Simulation summary

Within r2SCAN+rVV10, V2MnS6 (space group C2/m, no. 12) is found to have a site moments (Mn) of 2.99 μB and a site moments (V) of 1.09 μB.
Within DFT (r2SCAN), IrFe2Si (space group F-43m, no. 216) is found to have a site moments (Ir) of 0.29 μB and a site moments (Si) of -0.05 μB.
Within r2SCAN+rVV10, NpCs4Br7 (space group C2/m, no. 12) is found to have a site moments (Np) of 3.74 μB.
Within DFT (r2SCAN), Rb2CuClF3 (space group Aea2) is found to have a site moments (Cu) of 0.72 μB and a site moments (Cl) of 0.06 μB.
Within r2SCAN+rVV10, BaGdCl5 (space group C2/c) is found to have a site moments (Gd) of 6.96 μB.
Within r2SCAN+U, SnFeCaSrO6 (space group F-43m, no. 216) is found to have a site moments (Fe) of 3.54 μB.
Within DFT (r2SCAN), NiFeB (space group Ima2, no. 46) is found to have a site moments (Fe) of 2.48 μB, a site moments (Ni) of 0.44 μB and a site moments (B) of -0.10 μB.
PtNi4Fe (space group C2/m, no. 12) was studied in DFT (r2SCAN), where its site moments (Fe) equals 3.20 μB and its site moments (Pt) equals 0.38 μB.
K3Cr2UTe6 (space group C2/m) was studied in r2SCAN+rVV10, where its site moments (Cr) equals 3.41 μB and its site moments (U) equals 2.51 μB.
Ru2EuSi2 (space group I4/mmm, no. 139) was studied in DFT (r2SCAN), where its site moments (Eu) equals 6.72 μB.
Within DFT (r2SCAN), ScPuF6 (space group Fm-3m) is found to have a site moments (Pu) of 4.39 μB.
Within DFT (r2SCAN), Sr4GeBi (space group C2/c, no. 15) is found to have a site moments (Bi) of 0.03 μB.